According to HLE17, Mn3Fe3Ge2 (Pmmm) (superlattice period 1 + 1) has a magnetic moment of 2.03 Bohr magnetons per atom. According to HSE06, LiSmTe2 (R-3m) has a magnetic moment of 1.25 Bohr magnetons per atom. At the HSE06 level, Y2FeAg (P4/mmm) shows a magnetic moment of 0.38 Bohr magnetons per atom. According to PBEsol, Sc6Ru4FeCo (P4/mmm) (superlattice period 2 + 2) has a magnetic moment of 0.12 Bohr magnetons per atom. At the PBEsol level, W2CoNi (I4/mmm) shows a magnetic moment of 0.05 Bohr magnetons per atom. At the r2SCAN level, MoWFe2Pt4 (P4/mmm) (superlattice period 2 + 2) shows a magnetic moment of 0.91 Bohr magnetons per atom. According to r2SCAN, Hf4Fe3Ir (P4/mmm) has a magnetic moment of 0.15 Bohr magnetons per atom. According to HSE06, CsGdSeS (P2/m) (superlattice period 1 + 1) has a magnetic moment of 1.75 Bohr magnetons per atom. According to WC, Fe3Co4Cu (P4/mmm) has a magnetic moment of 1.76 Bohr magnetons per atom. According to PBEsol, BaEuCu2Se2F2 (P4mm) (superlattice period 1 + 1) has a magnetic moment of 0.87 Bohr magnetons per atom. At the rMS-RPBEl level, Sc2Mn2CoAl (C2/m) shows a magnetic moment of 0.39 Bohr magnetons per atom. According to r2SCAN, MgNbFe2 (Fm-3m) has a magnetic moment of 1.11 Bohr magnetons per atom. According to r2SCAN, EuLiTeH (P4/nmm) has a magnetic moment of 1.75 Bohr magnetons per atom. According to PBEsol, K2TiCl5 (P4/mmm) has a magnetic moment of 0.12 Bohr magnetons per atom. According to r2SCAN, Y2FeAu (P4/mmm) (remark: doubtful) has a magnetic moment of 0.42 Bohr magnetons per atom. At the v2-sregTM level, Ti2AgAu (Pmm2) (superlattice period 1 + 1) shows a magnetic moment of 0.53 Bohr magnetons per atom.